DFT results

formula  symmetry  case  theory  remark  CBM effective mass [m_0]
AlY$_{2}$N$_{3}$  P$\bar{3}$m1  at a pressure of 8 GPa  r²SCAN  -  0.28
ordered Zn$_{0.5}$Cd$_{0.5}$PbO$_{2}$  P4mm  -  r2SCAN+rVV10  -  0.39
HfSiC$_{2}$  P6$_{3}$mc  -  GGA-PBEsol  -  0.30
YSc4In2N7  R3m  -2% biaxial strain in the (11-20) plane  GGA-PBEsol  doubtful  0.46
Zn2SSe  Cm  -  r²SCAN  -  0.16
SnZnO$_{2}$  P4mm  -  LDA  -  0.47
rutile ZnF$_{2}$  -  (001) biaxial strain, ε = +0.8%  LDA  -  0.42
GeS$_{2}$  P6$_{2}$22  -  r2SCAN+rVV10  -  0.21
Sn$_{5}$MgO$_{6}$  Pm  at a pressure of 5 GPa  r2SCAN+D3(BJ)  -  0.49
ordered Zn$_{2}$Sn$_{0.5}$Si$_{0.5}$O$_{4}$  I$\bar{4}$  -  r²SCAN  -  0.29
CdSnO$_{2}$  Cmc2$_{1}$  -  rev-vdW-DF2  -  0.24
TiSrN$_{2}$  P4/nmm  -  GGA-PBEsol  doubtful  0.21
SnSi$_{2}$O$_{6}$  C222  -  GGA-PBE  -  0.62
ZrBaO$_{3}$  I4/mcm  -  GGA-PBE  -  0.50
PbSi$_{5}$C$_{4}$Ge$_{2}$  R3  -  LDA  doubtful: the gap is so narrow that the bands may be inverted  0.37
TiSnS4  P-3m1  +1.6% biaxial strain in the (0001) plane  PBE+D3(BJ)  doubtful: the gap is so narrow that the bands may be inverted  0.73
ordered Ga$_{0.75}$Al$_{0.25}$P  Amm2  at a pressure of 4.5 GPa  LDA  doubtful  0.41
ordered W$_{0.25}$Mo$_{0.75}$S$_{0.75}$Se$_{1.25}$  P3m1  -  GFN1-xTB (tight binding)  doubtful  1.13
ordered Hg$_{0.25}$Mg$_{0.75}$S  P3m1  -  PBE+D3(BJ)  -  0.21
Hf$_{2}$FeKO$_{6}$  Amm2  -  GGA-PBEsol  doubtful  4.38
KLaTi2O6  Amm2  -  GGA-PBEsol  -  0.97
InAlO3  I4/mcm  -  GGA-PBE  -  0.22
ordered Mg$_{0.4}$Zn$_{0.6}$Se$_{0.4}$Te$_{0.6}$  R3m  -  GGA-PBE  -  0.12
ordered Ga$_{0.8}$Al$_{0.2}$Sb  I$\bar{4}$  -  GGA-PBEsol  -  0.02